Computed values

Q: What does r²SCAN+U give for Ni2InGaO5 (P-1)?
A: The D_calc is 6.43 g/cm³ and the energy relative to the most stable decomposition products is 38 meV/atom.

Task: estimate the DFT (r2SCAN) result for BaSr5As3 (P-1).
Answer: D_calc 4.25 g/cm³, energy relative to the most stable decomposition products 23 meV/atom, atomisation energy per atom 3.29 eV atom⁻¹ and density of states at the Fermi energy 0.14 per eV per atom

Q: What does r²SCAN+rVV10 give for YBiSnO6 (P21/c)?
A: The D_calc is 7.37 g/cm³, the energy relative to the most stable decomposition products is 50 meV/atom and the atomisation energy per atom is 5.18 eV atom⁻¹.

Q: What does r²SCAN+rVV10 give for In2Ge3Sb2 (Pmn21)?
A: The D_calc is 5.54 g/cm³, the energy relative to the most stable decomposition products is 70 meV/atom, the atomisation energy per atom is 3.34 eV atom⁻¹ and the density of states at the Fermi energy is 0.01 per eV per atom.

Q: What does r²SCAN+rVV10 give for Bi2Ge2S5 (P-1)?
A: The D_calc is 5.48 g/cm³, the energy relative to the most stable decomposition products is 45 meV/atom and the atomisation energy per atom is 3.52 eV atom⁻¹.

Task: estimate the DFT (r2SCAN) result for Ru2O3 (ruthenium(III) oxide) (C2/c).
Answer: D_calc 7.99 g/cm³, atomisation energy per atom 5.17 eV atom⁻¹ and density of states at the Fermi energy 0.105 per eV per atom

Q: What does r²SCAN+rVV10 give for V9Si8O23F4 (P-1)?
A: The D_calc is 3.68 g/cm³, the energy relative to the most stable decomposition products is 26 meV/atom and the atomisation energy per atom is 6.27 eV atom⁻¹.

Q: What does DFT (r2SCAN) give for Fe2BiO (I41/amd)?
A: The D_calc is 7.88 g/cm³, the energy relative to the most stable decomposition products is 403 meV/atom, the atomisation energy per atom is 3.93 eV atom⁻¹ and the density of states at the Fermi energy is 0.45 per eV per atom.

Task: estimate the DFT (r2SCAN) result for Ra3BaBi2O9 (P-1) (no spin).
Answer: D_calc 8.42 g/cm³ and atomisation energy per atom 4.51 eV atom⁻¹

Task: estimate the DFT (r2SCAN) result for Ti2Pb (P63/mmc).
Answer: D_calc 8.79 g/cm³, energy relative to the most stable decomposition products 26 meV/atom, atomisation energy per atom 4.18 eV atom⁻¹ and density of states at the Fermi energy 0.11 per eV per atom

Task: estimate the DFT (r2SCAN) result for ZrSi2N4 (Cc).
Answer: D_calc 3.96 g/cm³, energy relative to the most stable decomposition products 95 meV/atom and atomisation energy per atom 6.24 eV atom⁻¹

Task: estimate the r²SCAN+U result for VO2F (vanadium dioxyfluoride) (P21/m) (ISPIN = 1).
Answer: D_calc 3.38 g/cm³

Q: What does DFT (r2SCAN) give for Nb3Ge5 (P-421m)?
A: The D_calc is 7.96 g/cm³, the energy relative to the most stable decomposition products is 51 meV/atom, the atomisation energy per atom is 5.15 eV atom⁻¹ and the density of states at the Fermi energy is 0.43 per eV per atom.

In the lab, Mg2SiO4 (orthorhombic, Pnma) shows a density of 3.21 g/cm³ (298 K).
Task: estimate the DFT (r2SCAN) result for Mg2SiO4 (magnesium orthosilicate) (Pbam).
Answer: D_calc 3.80 g/cm³, energy relative to the most stable decomposition products 171 meV/atom and atomisation energy per atom 5.69 eV atom⁻¹

Q: What does r²SCAN+U give for RuSiO5 (C2/m)?
A: The D_calc is 3.45 g/cm³ and the energy relative to the most stable decomposition products is 111 meV/atom.

Q: What does r²SCAN+rVV10 give for Hg2OS (P1)?
A: The D_calc is 8.96 g/cm³, the energy relative to the most stable decomposition products is 83 meV/atom, the atomisation energy per atom is 2.33 eV atom⁻¹ and the density of states at the Fermi energy is 0.04 per eV per atom.

Task: estimate the DFT (r2SCAN) result for Sr4Ca2Pb2NF (I4/mmm).
Answer: D_calc 5.35 g/cm³, energy relative to the most stable decomposition products 16 meV/atom, atomisation energy per atom 3.59 eV atom⁻¹ and density of states at the Fermi energy 0.00 per eV per atom

Experiment gives TiO2 (Pbcn) a density of 4.329 g/cm³ (TiO2 II (α-PbO2 type)). Experiment gives TiO2 (phase not stated) a cohesive energy of 1913 kJ/mol (enthalpy of atomisation at 298.15 K).
Q: What does DFT (r2SCAN) give for titanium dioxide-II (Pbcn)?
A: The D_calc is 4.33 g/cm³, the energy relative to the most stable decomposition products is 8 meV/atom and the atomisation energy per atom is 6.77 eV atom⁻¹.

Q: What does DFT (r2SCAN) give for MoNiIrSi2 (I4/mmm)?
A: The D_calc is 10.14 g/cm³, the energy relative to the most stable decomposition products is 242 meV/atom, the atomisation energy per atom is 5.71 eV atom⁻¹ and the density of states at the Fermi energy is 0.67 per eV per atom.

Q: What does r²SCAN+U+rVV10 give for Co3TeO5 (P-1)?
A: The D_calc is 6.08 g/cm³ and the energy relative to the most stable decomposition products is 147 meV/atom.

Q: What does DFT (r2SCAN) give for Mg2Cr5C3 (R3m)?
A: The D_calc is 4.56 g/cm³, the energy relative to the most stable decomposition products is 77 meV/atom, the atomisation energy per atom is 4.30 eV atom⁻¹ and the density of states at the Fermi energy is 0.47 per eV per atom.

In the lab, FeS (P4/nmm) shows a density of 4.3 g/cm³ (mackinawite, natural mineral, minor Ni, calculated from X-ray cell).
Q: What does DFT-PBEsol give for FeS (P4/nmm)?
A: The D_calc is 4.57 g/cm³, the energy relative to the most stable decomposition products is -56 meV/atom and the density of states at the Fermi energy is 0.48 per eV per atom.

Task: estimate the hybrid DFT (HSE06) result for Ra3SrV2W2O12 (R-3).
Answer: D_calc 8.45 g/cm³ and energy relative to the most stable decomposition products 56 meV/atom

Q: What does DFT (r2SCAN) give for Zn2InSbN4 (I-4)?
A: The D_calc is 6.51 g/cm³, the energy relative to the most stable decomposition products is 64 meV/atom and the atomisation energy per atom is 3.40 eV atom⁻¹.

Task: estimate the DFT (r2SCAN) result for Sr3La2As4 (C2/m).
Answer: D_calc 4.36 g/cm³, energy relative to the most stable decomposition products 107 meV/atom and atomisation energy per atom 4.22 eV atom⁻¹

Q: What does DFT (r2SCAN) give for Ti9V2Co2NiC11 (P4/mmm)?
A: The D_calc is 5.50 g/cm³, the atomisation energy per atom is 6.73 eV atom⁻¹ and the density of states at the Fermi energy is 0.307 per eV per atom.

Q: What does DFT (r2SCAN) give for LiV2S4 (P-3m1) (ISPIN = 1)?
A: The D_calc is 3.50 g/cm³, the atomisation energy per atom is 4.37 eV atom⁻¹ and the density of states at the Fermi energy is 0.699 per eV per atom.

In experiments on BF3 (phase not stated), the density is 1.87 g/cm³ (143 K, solid, relative density).
Q: What does r²SCAN+rVV10 give for BF3 (boron trifluoride) (P63/m)?
A: The D_calc is 2.34 g/cm³, the energy relative to the most stable decomposition products is 7 meV/atom and the atomisation energy per atom is 5.21 eV atom⁻¹.

Task: estimate the r²SCAN+rVV10 result for La2PdAg2Bi4 (P4/mmm).
Answer: D_calc 9.70 g/cm³, energy relative to the most stable decomposition products 231 meV/atom, atomisation energy per atom 3.72 eV atom⁻¹ and density of states at the Fermi energy 0.55 per eV per atom

Q: What does r²SCAN+U+rVV10 give for AgFeO(SeO3) (Pbca)?
A: The D_calc is 5.98 g/cm³ and the energy relative to the most stable decomposition products is 47 meV/atom.

Q: What does DFT (r2SCAN) give for Ca5VP4 (R-3m)?
A: The D_calc is 2.15 g/cm³, the energy relative to the most stable decomposition products is 303 meV/atom and the atomisation energy per atom is 3.83 eV atom⁻¹.

Q: What does r²SCAN+rVV10 give for VMoS4F (P-1)?
A: The D_calc is 3.85 g/cm³, the energy relative to the most stable decomposition products is 140 meV/atom and the atomisation energy per atom is 4.67 eV atom⁻¹.